compound & system & method & remark & initial-state ΔBE(O 1s) vs. the O mean in the defect-free film [eV] & O 1s binding energy shift without final-state effects, relative to the same atom in the absence of the defect [eV] \\
\hline
amorphous In-Ga-Zn oxide (In:Ga:Zn = 1:4:1) & O atom (bonded to 1 In and 2 Ga; 3.43 Å from the defect) at interstitial H (charge -1; as a hydroxyl; nearest metals Ga at 2.5 Å, Ga at 2.6 Å, In at 2.8 Å, Ga at 2.8 Å and Ga at 3.6 Å) & DFT-r2SCAN & not checked against measurements; a learned potential made the glass; metals trap two of the electrons, and in HSE06 such forms are almost never as stable as charge +1; without the cell's charged background, about 0.2 eV higher per unit of positive charge; with the core hole its sign may differ & -0.19 & -0.14 \\
non-crystalline In-Ga oxide of metal composition In:Ga = 1:2 & O atom (bonded to 1 In and 3 Ga; 3.22 Å from the defect) at interstitial H (charge -1; as H on metal; nearest metals Ga at 1.6 Å, Ga at 2.0 Å, Ga at 2.9 Å, Ga at 3.0 Å and In at 3.1 Å) & DFT-r2SCAN & not checked against measurements; a learned potential made the glass; usually not the lowest form at this charge; without the cell's charged background, about 0.2 eV higher per unit of positive charge; with the core hole its sign may differ & -0.08 & -0.21 \\
non-crystalline Ga-Zn oxide of metal composition Ga:Zn = 2:1 & O atom (bonded to 2 Ga and 1 Zn; 3.96 Å from the defect) at interstitial H (charge +1; as a hydroxyl; nearest metals Ga at 2.5 Å, Ga at 2.6 Å, Ga at 2.7 Å, Zn at 2.9 Å and Ga at 2.9 Å) & DFT-r2SCAN & not checked against measurements; a learned potential made the glass; includes a lasting rearrangement of the glass; without the cell's charged background, about 0.2 eV higher per unit of positive charge; with the core hole its sign may differ & 0.12 & 0.30 \\
non-crystalline In-Ga oxide of metal composition In:Ga = 3:1 & O atom (bonded to 3 In and 1 Ga; 3.16 Å from the defect) at an O vacancy with one H 3.2 Å away (charge -1; as H on metal; the missing O was bonded to 4 In; the metals nearest to the vacant site are In at 1.8 Å, In at 1.8 Å, In at 2.4 Å, In at 3.8 Å and In at 3.8 Å) & DFT-r2SCAN & not checked against measurements; a learned potential made the glass; metals trap two of the electrons, and in HSE06 such forms are almost never as stable as charge +1; without the cell's charged background, about 0.2 eV higher per unit of positive charge; with the core hole its sign may differ & 0.36 & -0.05 \\
amorphous In2O3 (a-In2O3) & O atom (bonded to 4 In; 2.02 Å from the defect) at interstitial H (charge +1; as a hydroxyl; nearest metals In at 2.4 Å, In at 2.4 Å, In at 2.5 Å, In at 2.7 Å and In at 3.5 Å) & DFT-r2SCAN & not checked against measurements; a learned potential made the glass; the structure isn't a minimum in HSE06; without the cell's charged background, about 0.2 eV higher per unit of positive charge; with the core hole its sign may differ & 0.13 & 0.22 \\
In-Ga-Zn oxide (amorphous, 1:3:2 metal atomic ratio) & O atom (bonded to 2 Ga and 2 Zn; 2.63 Å from the defect) at interstitial H (charge -1; as H on metal; nearest metals Ga at 1.6 Å, Zn at 2.3 Å, Zn at 2.4 Å, Ga at 2.7 Å and Zn at 3.1 Å) & DFT-r2SCAN & not checked against measurements; a learned potential made the glass; usually not the lowest form at this charge; without the cell's charged background, about 0.2 eV higher per unit of positive charge; with the core hole its sign may differ & 0.31 & -0.18 \\
non-crystalline In-Zn oxide of metal composition In:Zn = 1:5 & O atom (bonded to 4 Zn; 2.70 Å from the defect) at interstitial H (charge -1; as H on metal; nearest metals Zn at 1.7 Å, Zn at 1.7 Å, Zn at 1.9 Å, Zn at 3.1 Å and Zn at 3.2 Å) & DFT-r2SCAN & not checked against measurements; a learned potential made the glass; usually not the lowest form at this charge; without the cell's charged background, about 0.2 eV higher per unit of positive charge; with the core hole its sign may differ & 0.21 & 0.21 \\
non-crystalline Ga-Zn oxide of metal composition Ga:Zn = 5:1 & O atom (bonded to 3 Ga; to 3 Ga and 1 Zn without the defect; 3.82 Å from the defect) at interstitial H (charge +1; as a hydroxyl; nearest metals Ga at 2.3 Å, Zn at 2.4 Å, Zn at 2.8 Å, Ga at 3.0 Å and Ga at 3.3 Å) & DFT-r2SCAN & not checked against measurements; a learned potential made the glass; without the cell's charged background, about 0.2 eV higher per unit of positive charge; with the core hole its sign may differ & 0.08 & 0.02 \\